Simulation summary

formula; space group; system; method; result
Sr₂HfSnO₆(100); I4/m, #87; 8.5 Å slab; PBEsol; "mean distance to the nearest neighbour 2.103 Å; distance between the film's outermost nuclei 7.792 Å; shortest distance between two atoms 1.920 Å"
orthorhombic PtSi; Pnma; (100) surface, 5.6 Å film; PBEsol; "mean distance to the nearest neighbour 2.371 Å; distance between the film's outermost nuclei 4.527 Å; shortest distance between two atoms 2.357 Å"
Sn2S3Te; Imm2; (110) surface, 10.9 Å film; PBE; "mean distance to the nearest neighbour 2.619 Å; distance between the film's outermost nuclei 9.333 Å; shortest distance between two atoms 2.497 Å"
AgCuNiSn; F-43m; (110) surface, 8.7 Å film; PBEsol; "mean distance to the nearest neighbour 2.593 Å; distance between the film's outermost nuclei 7.329 Å; shortest distance between two atoms 2.552 Å"
EuGe2-type BaSi₂(11-20); -; 8.1 Å slab; PBEsol; "mean distance to the nearest neighbour 2.733 Å; distance between the film's outermost nuclei 6.683 Å; shortest distance between two atoms 2.357 Å"
Zr₄CN₃(11-20); R-3m, #166; 6.5 Å slab; PBE; "mean distance to the nearest neighbour 2.169 Å; distance between the film's outermost nuclei 4.872 Å; shortest distance between two atoms 2.143 Å"
1T-TiSe2; P-3m1; sheet, 2 layers; PBE+D3(BJ); "mean distance to the nearest neighbour 2.544 Å; height between the outermost atoms 9.074 Å; mean spacing of the layers 5.936 Å"
Al₃InN₄(010); Cm, #8; 4.8 Å slab; r2SCAN; "mean distance to the nearest neighbour 1.857 Å; distance between the film's outermost nuclei 3.479 Å; shortest distance between two atoms 1.789 Å"
Na₂Au(100); I4/mcm, #140; 11.1 Å slab; PBE; "mean distance to the nearest neighbour 2.947 Å; distance between the film's outermost nuclei 10.11 Å; shortest distance between two atoms 2.842 Å"
TiHfCN(110); P4/mmm, #123; 8.9 Å slab; PBE; "mean distance to the nearest neighbour 2.142 Å; distance between the film's outermost nuclei 6.728 Å; shortest distance between two atoms 2.033 Å"
MgZn₃S₂Se₂(11-20); P3m1, #156; 5.9 Å slab; PBEsol; "mean distance to the nearest neighbour 2.339 Å; distance between the film's outermost nuclei 4.576 Å; shortest distance between two atoms 2.242 Å"
silver subfluoride (Ag₂F); -; (10-10) facet, 5.1 Å slab; PBEsol; "mean distance to the nearest neighbour 2.362 Å; distance between the film's outermost nuclei 4.234 Å; shortest distance between two atoms 2.356 Å"